r2SCAN+rVV10 gives La$_{5}$Ge$_{2}$P$_{2}$ in No. 64 an average volume per atom of 27.1 Å^3/atom.
r²SCAN predicts that KCa$_{2}$IO$_{6}$ in No. 31 has an average volume per atom of 14.6 Å^3/atom.